Simulation summary

- SrTiO$_{3}$ with the perovskite structure, (111) film at +2% biaxial strain, space group P1: DFT (LDA) (remark: not checked against measurements; functionals give different space groups) elastic strain energy relative to the stress-free state 47.8 meV per formula unit, mean in-plane stress (positive for tension) 6.6 GPa